the splitting of surface-bound Si$_{3}$H$_{8}$ into adsorbed SiH$_{3}$SiH$_{2}$SiH$_{2}$ and one hydrogen adatom on the silicon-terminated (112) face of tetragonal WSi$_{2}$ precovered with 14.5 fluorine atoms per square nanometer (simulation cell of 1.24 nm² in the surface plane) was studied in harmonic transition-state theory on RPBE//rev-vdW-DF2 (remark: the layer has a lower arrangement that the search missed; the surface itself rearranges; counts from the reactant's rearranged layer; the top may be too high, as its layer is in a higher form than the reactant's; may include a further rebuilding of the surface), where its log10 of the reactive sticking coefficient at 300 °C, neglecting site blocking by the layer equals -27.5.

Within HSE06-D3(BJ)//r2SCAN+rVV10, the ligand transfer O* + TaF5 → O-TaF4* + F*, which hands F to a top Si atom (originally bonded to 4 O) on amorphous SiO2 with 1.4 free OH per nm² (1.45 nm² cell) (remark: not checked against measurements; one patch of a glass that a learned potential made; the site is in a strained three-membered ring; the surface is metastable, as it has a lower form) is found to have an adsorption energy of the unreacted molecule (negative = exothermic) of -1.30 eV and an E$_{rxn}$ at the lowest-energy site found, separated reactants → product of -2.45 eV.

W(CO)$_{6}$ on 4H-SiC(0001) terminated by one H atom per surface Si atom (intact molecule, surface coverage 1.02 nm^-2) was studied in RPBE-D3//r2SCAN+rVV10 (remark: not checked against measurements), where its adsorption energy (negative if bound) equals -0.35 eV.

Within harmonic transition-state theory on r2SCAN+rVV10//rev-vdW-DF2, the dissociation step *CF$_{2}$C(O)O → *CF$_{2}$ + *CO$_{2}$ on the (100) facet of Rh (remark: the same calculation in rev-vdW-DF2 missed its lab check on barriers) is found to have a log10 of the rate constant of the forward reaction in s⁻¹ at 200 °C of 4.3, a log10 of the rate constant of the forward reaction in s⁻¹ at 300 °C of 6.0, a log10 of the rate constant of the forward reaction in s⁻¹ at 400 °C of 7.1 and a log10 of the reverse rate coefficient in s⁻¹ per surface site at 300 °C, for unit coverages of the reacting species of 1.4.

gaseous SiCl3(OAc) (name: (acetato)trichlorosilane) was studied in binary-encounter-Bethe (BEB) theory on G0W0 levels//ωB97X-D3(BJ) (remark: this method missed its lab check), where its σ$_{max}$ (total electron-impact ionization) equals 19.6 Å².

Si–N bond cleavage in SiF$_{3}$-NHCH$_{3}$ (a cluster model of SiCN) by HF together with H$_{3}$O⁺ in aqueous solution (associative reaction path, 1 M etchant as a preformed complex, 3 added explicit waters) was studied in ωB97M-V/C-PCM//B3LYP-D4 (remark: this method missed its lab check), where its free energy of the pre-reaction complex with respect to the isolated reactants at 25 °C equals 38.1 kJ/mol, its ΔG for forming the first intermediate, an adduct, from the separate reactants at 25 °C equals -36.3 kJ/mol, its G(INT2, adduct) − G(separated reactants) at 25 °C equals -69.1 kJ/mol, its Gibbs free energy of TS3 (Si-N bond cleavage and H transfer) relative to the separated reactants at 25 °C equals 8.8 kJ/mol and its ΔG(separated reactants → product complex) at 25 °C equals -110.6 kJ/mol.

Within RPBE//r2SCAN+rVV10, the etch step XeF2(g) → 2 F (each on 1 Ru) + Xe (near the surface, with no covalent bond to it) (XeF2 breaking its Xe-F bond) on RuO$_{2}$ (110) surface, no adsorbates (lateral cell area of 1.18 nm²) (remark: not checked against measurements; its electronic state is in doubt; r2SCAN+rVV10's magnetism here may be an artefact) is found to have an E(product) − E(separated reactants) of -3.81 eV.

Within a mean-field microkinetic model on r2SCAN+rVV10//rev-vdW-DF2 (worse than guessing on published processes), Ru growth on Ru(0001) by thermal ALD, half-cycle A: RuH$_{2}$(PF$_{3}$)$_{4}$, half-cycle B: N$_{2}$H$_{4}$ (doses: 10 Pa for 2 s then 100 Pa for 10 s, with 5 s purges) (remark: this model missed its lab check; unlimited, CVD-like growth from an endless supply of gas; not yet steady) is found to have a net Ru growth per cycle at 200 °C of 0.34 atoms/nm².

4L-WSe$_{2}$ with an AbA–BcB–CaC–AbA stacking sequence (anion positions in capital letters, lowest atomic plane first) was studied in rev-vdW-DF2 (remark: not checked against measurements; sensitive to the choice of valence shells), where its interlayer binding energy E$_{b}$ per interface equals 22.45 meV Å⁻².

zinc blende GaN with Li on 12.5% of the cation sites and Ti on 25% of the cation sites (stress-free, one quasi-random Ga30Ti12Li6N48 cell) was studied in HSE06 on r2SCAN+rVV10 geometries (remark: this method missed its lab check), where its calculated band gap (counting any defect levels) equals 1.56 eV.

Within all-electron r2SCAN ΔSCF on r2SCAN+rVV10 geometries, a Br atom (bonded to Sb; one of 3 alike) of gaseous antimony tribromide (SbBr3) (isolated gas-phase molecule) (remark: its lab check passed, but lacked some of these elements) is found to have a ΔBE(Br 3d5/2) vs. Br bonded to H in HBr(g) of -1.47 eV.

A C atom (in C2H5S; bonded to 3 H and C) of reacted EtSH (split into C2H5S (on Zn) and H2O (with OH from the slab, with no bond to the surface)) on hydroxylated ZnO(10-10) surface of wurtzite with 3.0 terminal OH, 3.0 bridging OH and 3.0 H$_{2}$O molecules per nm² (surface coverage 0.75 nm⁻²) was studied in r2SCAN ΔSCF on r2SCAN+rVV10 geometries (remark: its lab check passed, but had no case like this; other products may be lower), where its E$_{B}$(C 1s) (adsorbate-free surface E$_{vac}$ = 0, calibrated to one experimental line) equals 289.26 eV.

the gas-phase protolysis Pt(MeCp)(CH3)3 + CH3CH2OH → Pt(CH3CH2O)(MeCp)(CH3)2 + CH4 was studied in r2SCAN-D4//ωB97X-D3(BJ) (remark: the same calculation in ωB97M-V missed its lab check on transition metals' reaction enthalpies), where its enthalpy change from reactants to products at 298 K equals 6.3 kJ/mol.

An ordered monolayer of the phosphonic acid C7H9O3P (R-PO(OH)2 → RPO3H* + ½ H2, R = benzyl) on bare (111)-oriented iridium surface (grafting density 3.93 molecules/nm², 2 per simulation cell) was studied in BEEF-vdW on rev-vdW-DF2 geometries (remark: not checked against measurements), where its bare-surface work function Φ$_{0}$ equals 5.71 eV.

Within HSE06 ΔSCF on r2SCAN+rVV10 geometries, a surface O atom (bonded to H and 2 Zn, and to Pt of the adsorbate; donating an H bond to O; 0.1 Å below the adsorbate-free surface's top heavy atom) beside intact adsorbed Pt(MeCp)Me3 on amorphous InGaZnO4 with 6.9 OH per nm² (coverage 0.86 per nm²) (remark: its lab check passed, but had no case like this; one small patch, and a learned potential made the glass; the surface is metastable, as it has a lower form; partly dissociated, with a bond stretched by over 18%; a bond of the surface opens) is found to have an E$_{B}$(O 1s) (adsorbate-free surface E$_{vac}$ = 0, calibrated to one experimental line) of 536.28 eV and an O 1s BE shift from the substrate signal of 1.75 eV.

S on O's site in monoclinic HfO2 (P21/c) (charge -1, at a 3-fold site of O, C1 symmetry) was studied in r²SCAN, where its interatomic distance d_S–Hf from the defect S, averaged over 2 adjacent Hf atoms equals 2.373 Å and its total spin moment m$_{spin}$ equals 1 Bohr magnetons.

a Janus MoSSe homobilayer with atomic sequence Se-Mo-S-S-Mo-Se and stacking sequence AbA BcB from bottom to top (biaxial strain of -2%, stacking sequence read from the bottom up, capital letters denote anions) was studied in optB86b-vdW (remark: not checked against measurements; sensitive to the choice of valence shells), where its spacing of the atomic planes bounding the van der Waals gap equals 3.025 Å.

Within r2SCAN+rVV10//rev-vdW-DF2, Cu(hfac)(cod)* → Cu(cyclo[CH$_{2}$CH$_{2}$CHCHCH$_{2}$CHCHCH])(hfac)* + H* on the Al-terminated θ-CuAl$_{2}$(001) surface with 3.8 C$_{2}$H$_{5}$ nm⁻² preadsorbed (1.83 nm² cell, cod: 1,5-cyclooctadiene, hfac: hexafluoroacetylacetonate) (remark: the same calculation in rev-vdW-DF2 missed its lab check on clean surfaces' barriers; the surface itself rearranges; the layer rearranges into a higher form than its reference, and a lower one may exist) is found to have a transition-state level on the energy profile, with the gas-phase reactant as zero of -1.21 eV.

One impact of a neutral 25 eV H atom on F-passivated 2×1 Si(100) surface with each dimer atom capped by a single F (perpendicular incidence, target point 0.1 Å from the highest Si, line 0.59 Å from F lying 1.5 Å above the top and 0.10 Å from Si lying at the top, substrate at 0 K, snapshot at the projectile's force maximum) was studied in PBEsol on r2SCAN geometries (remark: not checked against measurements; the pseudopotentials make the closest collision's repulsion too low; one trajectory, not a mean), where its potential energy referenced to the undisturbed surface and a distant projectile equals 18.42 eV.

A pair of substitutional Mn and F atoms on the Cu sublattice of Cu (Fm-3m) (separated by 2.01 Å, their lattice sites by 2.53 Å, 4 host atoms adjacent to both, 108-site supercell) was studied in r²SCAN (remark: this method missed its lab check on indium's pairs in Cu and Ag), where its binding energy of the complex (positive if association is favoured) equals 0.316 eV.

An H atom (neighbours Ga at 1.58 Å (which has 4 O), Ga at 1.92 Å (5 O); nearest O at 2.30 and 2.50 Å) at an O vacancy holding one H (charge -1; as H on metal; the missing O was bonded to 2 Ga; nearest metals Ga at 1.9 Å, Ga at 2.3 Å, Zn at 2.6 Å, Ga at 2.9 Å and Zn at 3.0 Å) in amorphous indium gallium zinc oxide with an atomic ratio of In:Ga:Zn = 1:4:1 was studied in r²SCAN (remark: such values missed their lab check, which had only other elements; a learned potential made the glass; metals trap two of the electrons, and in HSE06 such forms are almost never as stable as charge +1), where its ²H NMR quadrupolar coupling parameter C_Q equals 0.088 MHz and its electric-field-gradient (EFG) asymmetry η equals 0.14.

Within rev-vdW-DF2, an ordered monolayer of the alkene C10H20 (Ge-H* + R-CH=CH2 → Ge-CH2CH2R*, R = octyl) on Ge(111):H (1 H per topmost Ge) (grafting density 3.61 molecules/nm², 1 per simulation cell) (remark: this kind of calculation missed its lab check; such changes were mostly too negative) is found to have a Φ$_{coated}$ − Φ$_{uncoated}$ (step in E$_{vac}$ at zero band bending) of -0.71 eV.

The reaction NH2(surface) + HBr(g) → Br(surface) + NH3(g) on GaN(0001) with a mixed termination of 75% Ga–NH$_{2}$ and 25% Ga–NH$_{3}$, after Br replaces 8.6 × 10¹⁴ NH$_{2}$ per cm² (lateral cell area of 1.05 nm²) was studied in HSE06//r2SCAN+rVV10 (remark: not checked against measurements; a rebuilt layer, which a real surface needn't reach; the polar slab has an unscreened field), where its mean energy of reaction for building up this coverage from zero equals -0.64 eV.

Within HSE06-D3(BJ) on r2SCAN+rVV10 geometries, a parallel-stacked MoSi$_{2}$N$_{4}$ bilayer at the 50% point between AbBcBbA BcCaCcB and AbBcBbA CaAbAaC (under a normal load of 1 GPa, stacking sequence read from the bottom, uppercase = anion) (remark: not checked against measurements; sensitive to the layer spacing, which this method didn't relax) is found to have an energy (enthalpy) relative to AbBcBbA BcCaCcB stacking of 20.99 meV per unit cell.